Simulation summary

[r2SCAN+SOC] (11-20) C40 TaSi2 surface, 5.6-Å-thick slab: electronic DOS in a window of about ±0.2 eV centered on the Fermi energy = 0.555 states/eV per atom
[PBEsol] NaAuO2 [Cmcm], Co substitutional on Au, substituted fraction x = 1/8: substitution energy = -1.80 eV
[r2SCAN] Si2Te3, 2D slab: vacuum work function = 4.74 eV
[PBEsol+DMFT] InMnBr3 [Pnma]: largest persistent d-electron local moment in the paramagnet = 4.871 Bohr magnetons, maximum short-time (τ = 0) d-shell moment = 4.884 Bohr magnetons
[r2SCAN] (001) Ca2FeN2 surface [C2/m], 11.2-Å-thick slab (remark: not the ground state): largest atomic spin magnetic moment = 2.110 Bohr magnetons
[HSE06] hcp Ag [P63/mmc], Pb substituting for Ag, 1 in 36 (remark: doubtful: it includes the strain energy of another functional's geometry): substitution energy = -0.06 eV
[LDA] YCo2P2 [P-3m1]: electronic DOS in a window of about ±0.4 eV centered on the Fermi energy = 0.686 states/eV per atom
[HSE06] (110) Ag7In3 surface [C2/m], 8.1-Å-thick slab: vacuum work function = 4.17 eV